Simulation summary

BiCuO2 (P21/m) by r2SCAN+rVV10 -> r.m.s. amplitude of vibration of oxygen parallel to the a axis at 298 K 0.091 Å, RMS atomic displacement (O, b axis, 298 K) 0.105 Å, √⟨u_c²⟩ of O at 298 K 0.102 Å
Cu2CdSnSe3S (Cm) by DFT (r2SCAN) -> r.m.s. amplitude of vibration of copper parallel to the a axis at 298 K 0.141 Å, RMS atomic displacement (Cu, b axis, 298 K) 0.136 Å, √⟨u_c²⟩ of Cu at 298 K 0.143 Å, r.m.s. amplitude of vibration of cadmium parallel to the a axis at 298 K 0.127 Å, RMS atomic displacement (Cd, b axis, 298 K) 0.129 Å, √⟨u_c²⟩ of Cd at 298 K 0.132 Å
Ca(H2SO4)2(HSO4)2 (P-1) by r2SCAN+rVV10 -> r.m.s. amplitude of vibration of sulfur parallel to the a axis at 298 K 0.146 Å, RMS atomic displacement (S, b axis, 298 K) 0.122 Å, √⟨u_c²⟩ of S at 298 K 0.159 Å, r.m.s. amplitude of vibration of oxygen parallel to the a axis at 298 K 0.182 Å, RMS atomic displacement (O, b axis, 298 K) 0.165 Å, √⟨u_c²⟩ of O at 298 K 0.191 Å
Na2ZnGeO4 (Pc) by DFT (r2SCAN) -> r.m.s. amplitude of vibration of germanium parallel to the a axis at 298 K 0.081 Å, RMS atomic displacement (Ge, b axis, 298 K) 0.080 Å, √⟨u_c²⟩ of Ge at 298 K 0.078 Å, r.m.s. amplitude of vibration of oxygen parallel to the a axis at 298 K 0.107 Å, RMS atomic displacement (O, b axis, 298 K) 0.107 Å, √⟨u_c²⟩ of O at 298 K 0.099 Å